Calculated properties

Q: What does CCSD(T)//ωB97M-V give for the gas-phase reaction Se(NMe2)2 + H2O → Se(NMe2)(OH) + HNMe2 (remark: not checked against measurements; the barrier from the reactants' complex may be much higher)?
A: The ΔH‡ (298 K), one step, relative to separated reactants is 148.1 kJ mol⁻¹.

Q: What does r2SCAN+rVV10//PBE0-D3(BJ) give for the gas-phase reaction Al(CH3CH(CH2)CH3)I2 → Al(CH3)I2 + CH3CHCH2 (remark: the same calculation in ωB97M-V missed its lab check on main-group barriers)?
A: The enthalpy of activation at 298 K for a single step is 130.0 kJ mol⁻¹.

Task: estimate the PBE0-D3(BJ) result for the gas-phase reaction ZrCl4 + NH3 → ZrCl3(NH2) + HCl (remark: not checked against measurements; the saddle lies below the separated products; the barrier from the reactants' complex may be much higher).
Answer: ΔH‡ (298 K), one step, relative to separated reactants 65.9 kJ mol⁻¹ and single-step activation entropy from isolated reactants at T = 298 K, p = 1 bar -130 J/(mol K)

Q: What does ωB97M-V//PBE0-D3(BJ) give for the gas-phase reaction SiH2(NHtBu)2 + HF → SiH2F(NHtBu) + tBuNH2 (remark: not checked against measurements; the barrier from the reactants' complex may be much higher)?
A: The ΔH‡ (298 K), one step, relative to separated reactants is 2.9 kJ mol⁻¹, the activation Gibbs energy ΔG‡ at 298 K and 1 bar for a single step, with separated reactants as the zero of energy is 47 kJ mol⁻¹, the activation Gibbs energy ΔG‡ at 500 K and 1 bar for a single step, with separated reactants as the zero of energy is 79 kJ mol⁻¹ and the activation Gibbs energy ΔG‡ at 700 K and 1 bar for a single step, with separated reactants as the zero of energy is 111 kJ mol⁻¹.

Q: What does r2SCAN-D4//PBE0-D3(BJ) give for the gas-phase reaction SiH2(NHtBu)2 + NH3 → SiH2(NH2)(NHtBu) + tBuNH2 (remark: not checked against measurements; the barrier from the reactants' complex may be much higher)?
A: The ΔH‡ (298 K), one step, relative to separated reactants is 98.3 kJ mol⁻¹.

Q: What does ωB97M(2)//PBE0-D3(BJ) give for the gas-phase reaction SiMe2(OMe)2 + NH3 → SiMe2(NH2)(OMe) + MeOH (remark: not checked against measurements; the barrier from the reactants' complex may be much higher)?
A: The ΔH‡ (298 K), one step, relative to separated reactants is 132.9 kJ mol⁻¹.

Q: What does PBE0-D3(BJ) give for the gas-phase reaction Mo(NtBu)2(StBu)2 + SiH4 → Mo(NtBu)2H(StBu) + SiH3(StBu) (remark: not checked against measurements)?
A: The ΔH‡ (298 K), one step, relative to separated reactants is 75.9 kJ mol⁻¹ and the single-step activation entropy from isolated reactants at T = 298 K, p = 1 bar is -157 J/(mol K).

Task: estimate the r2SCAN-D4//ωB97X-D3(BJ) result for the gas-phase reaction Ru(tmm)(CO)2 + Si(OH)(NH2)3 → RuH(OSi(NH2)3)(tmm)(CO)2 (second reactant: a molecular model of a silanol on nitride; surface modeled: silicon nitride; tmm: trimethylenemethane) (remark: not checked against measurements).
Answer: 298 K activation enthalpy for the singlet channel measured from the separated-reactant asymptote 63.2 kJ mol⁻¹

Q: What does PW6B95-D3(BJ)//ωB97X-D3(BJ) give for the gas-phase reaction Ru(C2H5)Cp(CO)2 + C6H5OH → Ru(OC6H5)(C2H5)(CO)2 + CpH (second reactant: a molecular model of a phenolic hydroxyl; surface modeled: an oxidised carbon mask, or a resist) (remark: not checked against measurements; the saddle lies below the separated products; part of the path wasn't followed, so the barrier may be higher)?
A: The 298 K activation enthalpy for the singlet channel measured from the separated-reactant asymptote is 116.1 kJ mol⁻¹.

Task: estimate the ωB97M(2)//ωB97M-V result for the gas-phase reaction WBr6 + H2 → WHBr5 + HBr (remark: not checked against measurements).
Answer: ΔH‡ (298 K), one step, relative to separated reactants 89.5 kJ mol⁻¹

Q: What does ωB97M(2)//PBE0-D3(BJ) give for the gas-phase reaction AsH2(tBu) + H2O → AsH2(OH) + isobutane (remark: not checked against measurements; the barrier from the reactants' complex may be much higher)?
A: The ΔH‡ (298 K), one step, relative to separated reactants is 271.4 kJ mol⁻¹.

Task: estimate the r2SCAN-D4//ωB97X-D3(BJ) result for SiBr4 + SiH3N(CH3)2 → SiBr3N(CH3)2 + SiH3Br (gas-phase ligand exchange) (remark: not checked against measurements; part of the path wasn't followed, so the barrier may be higher).
Answer: 298 K activation enthalpy for the singlet channel measured from the separated-reactant asymptote 76.7 kJ mol⁻¹